When orthorhombic CuIn3Ni (space group Imma, orthorhombic) is calculated with DFT (r2SCAN), the DOS(E_F) is 0.30 per eV per atom.

When hexagonal Al3Sr (space group P6_3/mmc, hexagonal) is calculated with DFT (r2SCAN), the number of electrons in occupied 3p states per Al atom is 2.4 and the barycentre of the filled part of the Al 3p band referenced to the Fermi energy is -3.11 eV.